rev-vdW-DF2 gives the reaction Rh(MeCp)(chd)* → Rh(chd)* + (MeCp)* on Rh(111) precovered with 5.7 NH per nm² (1.57 nm² cell, chd: 1,3-cyclohexadiene) (remark: this method missed its lab check on clean surfaces' barriers; the barrier may be far too high, as the path may not begin at the reactant's lowest pose; DFT didn't follow the whole path) an activation barrier relative to the adsorbed reactant of 1.51 eV and an apparent activation barrier, referenced to the gas-phase reactant of 0.66 eV.
RPBE//rev-vdW-DF2 gives the reaction RhCl(CO)2* → RhCl(CO)* + CO* on Si-terminated MnP-type RhSi(011) (axes b < a < c) precovered with 7.6 I per nm² (1.58 nm² surface supercell) (remark: the layer rearranges into a higher form than its reference, and a lower one may exist) an activation barrier relative to the adsorbed reactant of 2.45 eV and an apparent activation barrier, referenced to the gas-phase reactant of 2.13 eV.
RPBE//rev-vdW-DF2 gives the reaction N2H4* → 2 NH2* on Ru(0001) precovered with 2.0 tmm per nm² (1.02 nm² cell, tmm: trimethylenemethane) an activation barrier relative to the adsorbed reactant of 0.29 eV, a reverse activation energy relative to the separately adsorbed products of 2.10 eV and a TS energy shift, covered minus clean surface, gas-referenced of 0.51 eV.
optB88-vdW//rev-vdW-DF2 gives bond scission in adsorbed CHCHCHCHCHCH to give 2 CHCHCH* on Ir(100) (remark: the same calculation in rev-vdW-DF2 missed its lab check) an activation barrier relative to the adsorbed reactant of 1.31 eV.
rev-vdW-DF2 gives the reaction Al(N(CH3)2)3* → Al(N(CH3)2)2* + N(CH3)2* on Al-terminated D023-ZrAl3(110) (remark: this method missed its lab check) an activation barrier relative to the adsorbed reactant of 0.57 eV and an apparent activation barrier, referenced to the gas-phase reactant of -2.32 eV.
optB88-vdW//rev-vdW-DF2 predicts that the HI* → H* + I* step on Si-terminated TaSi2(10-12) carrying a preadsorbed silicon density of 7.9 per nm² (1.53 nm² surface supercell) (remark: the same calculation in rev-vdW-DF2 missed its lab check on clean surfaces' barriers) has an activation barrier relative to the adsorbed reactant of 0.08 eV, an apparent activation barrier, referenced to the gas-phase reactant of -0.35 eV and a TS energy shift, covered minus clean surface, gas-referenced of -0.02 eV.
optB88-vdW//rev-vdW-DF2 gives the reaction CH3OH* → CH3O* + H* on Mo(321) precovered with 2.4 (Cp) per nm² (1.67 nm² cell) (remark: the same calculation in rev-vdW-DF2 missed its lab check on clean surfaces' barriers; the layer has a lower arrangement that the search missed) an activation barrier relative to the adsorbed reactant of 0.27 eV and a reverse activation energy relative to the separately adsorbed products of 1.98 eV.
RPBE//rev-vdW-DF2 predicts that SiBr2CH3(ads) → SiBrCH3(ads) + Br(ads) on clean Si-terminated ZrSi2(021), axes c < a < b (remark: the saddle has no imaginary mode on a rigid slab; further bonds break past the saddle) has an activation barrier relative to the adsorbed reactant of 0.40 eV.